Sb_Si defect 3.5 Å beneath the Ni-terminated (100) surface of δ-Ni$_2$Si, axes b < a < c | rev-vdW-DF2 (remark: this method missed its lab check on pure metals; the clean slab may be magnetic) | energy change on replacing one silicon atom with antimony drawn from gaseous SbH$_3$ less 3/2 H$_2$, the removed atom going to solid silicon 0.34 eV
Al-doped rutile TiO$_2$ with 2 Al replacing Ti and 1 O vacancy per 16 formula units, lowest arrangement found, (100) film at +1% biaxial strain, space group P1 | r2SCAN+rVV10 (remark: not checked against measurements; the rutile cell can't hold a distortion that may lower it) | O character of the VBM 0.98 | Ti contribution to the conduction band minimum 0.95 | O contribution to the conduction band minimum 0.05
reaction Ir(MeCp)(cod)* → Ir(cyclo[CCH2CH2CHCHCH2CH2CH])(MeCp)* + H* on Ir(111) precovered with 1.2 (MeCp) per nm², 1.61 nm² cell, cod: 1,5-cyclooctadiene | rev-vdW-DF2 (remark: the barrier may be too high, as the path starts above the reactants' lowest state) | breaking C-H bond distance at the TS 1.34 angstrom | imaginary frequency of the transition state (magnitude, rigid slab) 300 cm⁻¹ | net atomic Bader charges summed over the adsorbate in the transition state -0.04 e | zero-point vibrational energy correction to the forward reaction barrier -0.24 eV
gas-phase dissociative ionization e⁻ + Fe(OH)(Me-amd) → Fe(Me-amd) + OH⁺ + 2 e⁻, Me-amd: N,N'-dimethylacetamidinato | ωB97M-V//ωB97X-D3(BJ) (remark: not checked against measurements; a ground state's spin is unsure) | 0 K thermochemical threshold energy 17.81 eV
the reaction SiCl2CH2CHCH2* → CH2CHCH2* + SiCl2* on Si-terminated PtSi(011) (axes b < a < c) | rev-vdW-DF2 (remark: not checked against measurements) | surface reaction energy ΔE, each adsorbate in its own cell 0.25 eV
La-doped wurtzite GaN with La on 4.17% of cation sites, stress-free, one quasi-random Ga46La2N48 cell | HSE06 on r2SCAN+rVV10 geometries (remark: this method missed its lab check) | calculated energy gap (counting any defect levels) 3.13 eV
Cu (111), bare, HfCl4 adsorbed on a full inhibitor layer of iodoethane (bound by EtI → C2H5* + I*; 2.7 per nm²), 1.48 nm² cell | r2SCAN+rVV10 (remark: the inhibitors move aside, over an unknown barrier) | shortest chlorine–copper distance, from the molecule to the surface 2.49 angstrom | shortest distance from the molecule's Hf to an inhibitor's I 3.14 angstrom | height of the precursor Hf atom above the topmost heavy atom of the undisturbed layer 1.4 angstrom | net Bader charge of the adsorbed molecule -0.14 e
B-tantalum pentoxide, point defect $\mathrm{Si_{O}}$, on the 4e site with 2 Ta neighbours at a mean 1.91 Å | HSE (remark: a charge may not be stable; a further charge may be stable) | lowest stable charge state -2 e
β-ZrF$_4$(100) surface, reaction Zr(CF3COO)3* + F* + CF3COOH(g) → Zr(CF3COO)4* + HF(g) at a top Zr atom (originally bonded to 6 F), 1.54 nm² cell | RPBE//r2SCAN+rVV10 (remark: not checked against measurements; a state may be metastable) | reaction energy for uptake of the ligand 1.29 eV
isolated Ru adatom on Mo(110) under 1.5% biaxial compressive strain | GGA-PBEsol (remark: the same calculation in r2SCAN+rVV10 missed its lab check on metal adatoms) | energy of adsorption from the free atom (negative for stable adsorption) -7.192 eV
nitrogen substituting for oxygen in amorphous gallium zinc oxide with Ga:Zn = 1:5, at an O site originally bonded to Zn at 1.88 Å, Zn at 1.90 Å, Ga at 1.98 Å | r²SCAN (remark: a learned potential made the glass; not checked against measurements, and a related check on crystals missed; the RPA puts such levels lower in energy; one site in one model; includes a lasting rearrangement of the glass) | (+1/−1) transition level below the conduction band 0.40 eV
gaseous TaEtCl2⁺, doublet, rearranged, cation of: dichloro(ethyl)tantalum | ωB97X-D3(BJ) | shortest Ta–C distance 2.081 angstrom | shortest Ta–Cl distance 2.216 angstrom